Simulation summary

crystal & symmetry & case & functional & specific surface energy [J/m^2] \\
\hline
Ba$_{3}$Ca$_{2}$Si$_{2}$N$_{6}$(110) surface & No. 15 & terminated by N over Ba & r2SCAN meta-GGA & 0.83 \\